Calculated properties

When Si on Hf's site next to interstitial Li in monoclinic HfO2 (space group P21/c) (charge 0, spin 1/2, about C1 symmetry, nucleus: Hf with 7 O at 2.04 to 2.24 Å, 3.37 Å from the atom with the most spin) is calculated with HSE (remark: this charge is never the stable one), the local spin population from Voronoi analysis is 0.008 electrons, the p-projected spin magnetization within the atom's PAW sphere is 0.001 electrons and the d-projected spin magnetization within the atom's PAW sphere is 0.008 electrons.
We ran r²SCAN with HSE06 band edges on a Cl(i) center in ordered Sc0.125Al0.875N (space group Cm) (ordered phase of the alloy) (remark: a lower state may be missing; the guest may have taken a host atom's site; a further charge may be stable) and found that its upper limit of the stable charge-state range is 3 e.
When cubic SrTiO3 (Pm-3m) with Y at 3.7% of the Sr positions and a dopant density of 6.2 × 10²⁰ /cm³ (neutral dopants arranged periodically, fixed undoped r2SCAN cell, without spin-orbit interaction) is calculated with r²SCAN (remark: the same calculation in HSE06 missed its lab check; forms that distort the whole host were lower), the height of the Fermi level above the valence band top is 2.453 eV, the optical (conductivity) effective mass of electrons is 0.727 mₑ and the unscreened plasma frequency is 1.09 eV.
When AlCl3 adsorbed on Al-terminated Al3Ti(110) precovered with 3.6 N(CH3)2 per nm² (1.4 nm² cell) is calculated with RPBE//rev-vdW-DF2 (remark: the same calculation in rev-vdW-DF2 missed its lab check on clean surfaces), the energy of adsorption (negative = exothermic) is -0.02 eV and the adsorption energy relative to that on the clean surface (positive = destabilized) is 1.20 eV.
When Ru(PhEt)(chd) adsorbed on Ru(10-15) precovered with 5.9 NH per nm² (1.69 nm² cell, PhEt: ethylbenzene, chd: 1,3-cyclohexadiene) is calculated with rev-vdW-DF2 (remark: this method missed its lab check on clean surfaces; a bond is so stretched that an adsorbate may be little more than its pieces; the layer rearranges into a higher form than its reference, and a lower one may exist; an adsorbate's ring lies on the surface, and has nearly left its metal; it may split as it lands; an adsorbed state may be short-lived; the search may have missed a lower arrangement of the layer), the adsorption energy relative to that on the clean surface (positive = destabilized) is 2.62 eV.
We ran RPBE//rev-vdW-DF2 on CH2CH2I on CO-precovered Rh(111) (9.9 CO/nm²) (1.01 nm² surface supercell) (remark: the same calculation in rev-vdW-DF2 missed its lab check on clean surfaces) and found that its formation energy relative to CH4(g), HI(g) and H2(g) is 3.92 eV.
We ran rev-vdW-DF2 on the band of the Si-O stretch of OH bonded to Si (mixed with the bend of OH bonded to Si; motion of the slab's own bonds; one mode per cell) at the reacting site after the step H2O(g) → OH* + H* (at two bonded surface atoms (bare Si and bare Si)) on Si(110) surface with all other sites capped by H (1.3 nm² supercell) (remark: the product may have lower forms) and found that its harmonic wavenumber is 775 1/cm.
We ran HISS on a Rh(In) center in c-indium(III) oxide (indium site having 6 oxygen neighbours, mean distance 2.18 Å, excess of spin-up over spin-down worth 2 μB at charge +2 and 1 μB at charge +1) (remark: the carrier changes its orbital on the way; the host also self-traps holes; such barriers missed their lab check, and real ones can be far lower) and found that its non-radiative hole-capture barrier by Marcus theory, starting from charge state +1 is 0.03 eV.